Simulation summary

r2SCAN on a learned potential's paths predicts that Cu vacancy migration in Cu2MgSiSe4 [Pmn21] (ion charge: 1, path: the easiest) has a migration barrier of 0.83 eV.
r²SCAN predicts that a Nd3CuGeS7(10-10) slab [P63] (S-terminated, with S and Nd beneath, from the bulk band edges) (remark: 4f levels left out) has an ionization energy of 5.72 eV.
r2SCAN+rVV10 gives ordered PtTe0.5Se1.5 [C2/m] a formation energy per atom of -0.41 eV atom⁻¹.
r2SCAN+rVV10 predicts that a Ba3O(0 0 1) slab [Cmme] (Ba-terminated, with 2 Ba beneath) has a shift of the outer Ba atoms toward the vacuum, relative to the slab midplane of -0.30 Å.